DFT results

r²SCAN+rVV10 run on vanadium(V) oxyfluoride (VOF₃) (space group Cmc2₁, #36) finished: V–O nearest-neighbor distance = 1.60 Å, V–F nearest-neighbor distance = 1.74 Å